Calculated properties

PbCdSnS3 (P3m1), +0.75% biaxial strain in the (0001) plane by PBEsol -> energy relative to the unstrained structure 0.749 meV/atom, mean biaxial stress (tension positive) 0.693 GPa
orthorhombic rubidium niobium selenide (RbNbSe3) (Cmc21, No. 36), biaxial ε∥ = -1%, (001) plane by r2SCAN -> energy relative to the unstrained structure 0.796 meV/atom, mean biaxial stress (tension positive) -0.450 GPa
tetragonal CaZrIr2 intermetallic (P4/mmm, No. 123), biaxial ε∥ = -1.5%, (001) plane by PBEsol -> energy relative to the unstrained structure 6.691 meV/atom, mean biaxial stress (tension positive) -3.796 GPa
monoclinic scandium indium aluminum nitride (ScInAl2N4) (P2/m, No. 10), biaxial ε∥ = +2%, (001) plane by PBEsol -> energy relative to the unstrained structure 12.34 meV/atom, mean biaxial stress (tension positive) 9.759 GPa
monoclinic HfZrS3Se (Pm, No. 6), [001] axis strained uniaxially by -1% by PET-OMat-S+D3(BJ) (machine-learned potential) -> energy relative to the unstrained structure 0.789 meV/atom, uniaxial stress (+ tensile, − compressive) -1.156 GPa
SrMg2H6 (P-31m), -1.5% biaxial strain in the (11-20) plane by vdW-DF-C09 -> energy relative to the unstrained structure 1.280 meV/atom, mean biaxial stress (tension positive) -1.068 GPa
tetragonal indium gallium aluminum arsenide (InGa2Al2As5) (I-4m2, No. 119), +3% axial strain along [110] at fixed cross-section by r2SCAN -> energy relative to the unstrained structure 7.129 meV/atom, uniaxial stress (+ tensile, − compressive) 3.151 GPa
orthorhombic In5PAs2Sb2 (Imm2, No. 44), [100], [001] shear strain component = +2.4% by PBEsol -> energy relative to the unstrained structure 1.726 meV/atom, shear stress 0.771 GPa
tetragonal InGaB2N4 (I-42m, No. 121), [001] axis strained uniaxially by -0.8% by PET-OMat-S (machine-learned potential) -> energy relative to the unstrained structure 0.679 meV/atom, uniaxial stress (+ tensile, − compressive) -2.736 GPa
hexagonal BaMgOPo (P63mc, No. 186), biaxial ε∥ = +1%, (0001) plane by PET-MAD-S 1.6 (machine-learned potential) -> energy relative to the unstrained structure 1.515 meV/atom, mean biaxial stress (tension positive) 0.867 GPa
CuInTe2 (I-42d), -1.5% biaxial strain in the (110) plane by PBEsol -> energy relative to the unstrained structure 3.787 meV/atom, mean biaxial stress (tension positive) -1.382 GPa
tetragonal Rh2PdAuNi4Ge4 (I4mm, No. 107), biaxial ε∥ = +0.8%, (001) plane by PET-OMAD-S (machine-learned potential) -> energy relative to the unstrained structure 1.354 meV/atom, mean biaxial stress (tension positive) 2.044 GPa